First-principles data

At the r2SCAN+rVV10 level, AlSb(110) on top of In₂O₃(110) shows a work of separation of 1.31 J/m², a shortest distance across the interface of 1.76 Å and an interface dipole Δ of 0.677 eV.
According to r2SCAN+rVV10, P63/mmc Ti3Al(10-10) on P-62m TaN(11-20) has a shortest distance across the interface of 2.02 Å.
At the r2SCAN+rVV10 with HSE06 band edges level, CaTiO₃(100)/trigonal SiO₂(101̄0) shows a band offset VBM(CaTiO₃) − VBM(SiO₂) of 1.08 eV and a band offset CBM(CaTiO₃) − CBM(SiO₂) of -2.85 eV.
According to r2SCAN+rVV10 with HSE06 band edges, triclinic HfZrO₄(001) [baddeleyite (001)]/YScO₃(110) has a band offset VBM(HfZrO₄) − VBM(YScO₃) of -0.0839 eV and a band offset CBM(HfZrO₄) − CBM(YScO₃) of -1.02 eV.
At the r2SCAN+rVV10 level, the VTe₂/1L-PtTe₂ contact shows a rigid work of separation of 0.299 J/m², an interlayer distance of 3.54 Å, a contact work function of 4.83 eV and a ΔE_vac on adding the sheet of -0.242 eV.
At the r2SCAN+rVV10 level, Fe(111) on top of tetragonal HfO₂(101), fit 2 shows a shortest distance across the interface of 1.95 Å and an interface dipole Δ of 0.728 eV.
At the r2SCAN+rVV10 level, Fm-3m Co2MnAl(100) on C2/m CuAl(001) shows a work of separation of 4.81 J/m², a shortest distance across the interface of 2.32 Å and a contact potential difference V_CPD of 0.360 eV.
According to r2SCAN+rVV10, Pm-3m Ca3PN(110) on Pm-3m SrTiO3(100), fit 2 has a work of separation of 2.86 J/m², a shortest distance across the interface of 1.82 Å and an interface dipole Δ of -2.28 eV.
At the r2SCAN+rVV10 level, I-42m Zr3GeO8(001) on P21 HfZrO4(001) [ferroelectric hafnia (100)] shows a work of separation of 3.41 J/m², a shortest distance across the interface of 2.14 Å and an interface dipole Δ of -0.144 eV.
According to r2SCAN+rVV10 with HSE06 band edges, BaHCl(001)/Si(100) has a band offset VBM(BaHCl) − VBM(Si) of -2.17 eV and a band offset CBM(BaHCl) − CBM(Si) of 1.14 eV.
At the r2SCAN+rVV10 with HSE06 band edges level, the Ag(100)/1L-PdSe₂ contact (remark: this method failed a lab check: a barrier's change between two contacts, against spectra) shows an n-type barrier height of 0.647 eV and a p-type barrier height of 1.60 eV.
At the r2SCAN+rVV10 level, Ba₃In₂O₆(001) on top of BaMg₂P₂(101̄1) shows a work of separation of 1.23 J/m², a shortest distance across the interface of 1.95 Å and an interface dipole Δ of -0.532 eV.
According to derived from HSE06 and from an estimate of the branch point (r2SCAN), ZnCN₂ [No. 122] has a shifted branch-point energy relative to the valence band maximum of 2.252 eV.
According to r2SCAN+rVV10, I41md NbAs(101) on R-3 CaSnF6(01-12) has a shortest distance across the interface of 2.19 Å and an interface dipole Δ of -0.114 eV.
At the r2SCAN+rVV10 with HSE06 band edges level, a Ni₂Si(001)/K₂HgO₂(110) stack (remark: this method failed a lab check: a barrier's change between two metals on one substrate) shows an n-type barrier height of 0.944 eV and a p-type barrier height of 2.34 eV.
At the HSE06 + SOC level, the interface of Zn₀.₃₇₅Cd₀.₆₂₅Se with Cd₀.₅₆₂₅Mg₀.₄₃₇₅S₀.₃₁₂₅Se₀.₆₈₇₅, pseudomorphic on Zn₀.₆₂₅Cd₀.₃₇₅Se(001) shows a band offset CBM(Cd₀.₅₆₂₅Mg₀.₄₃₇₅S₀.₃₁₂₅Se₀.₆₈₇₅) − CBM(Zn₀.₃₇₅Cd₀.₆₂₅Se) of 0.277 eV, a band offset VBM(Zn₀.₃₇₅Cd₀.₆₂₅Se) − VBM(Cd₀.₅₆₂₅Mg₀.₄₃₇₅S₀.₃₁₂₅Se₀.₆₈₇₅) of 0.456 eV, a calculated band gap Eg of Zn₀.₃₇₅Cd₀.₆₂₅Se of 1.60 eV and a calculated band gap Eg of Cd₀.₅₆₂₅Mg₀.₄₃₇₅S₀.₃₁₂₅Se₀.₆₈₇₅ of 2.34 eV.